First-principles data

| Formula | Symmetry | Method | Average electron effective mass [m₀] |
|---|---|---|---|
| ZrGeO4 | Cmmm | r2SCAN meta-GGA | 0.41 |